hybrid DFT (HSE06) gives triclinic yttrium gold oxide Y3AuO6 [P-1] a computed least direct gap of 3.66 eV, a computed band gap with spin-orbit coupling of 3.62 eV and a computed least direct gap with spin-orbit coupling of 3.70 eV.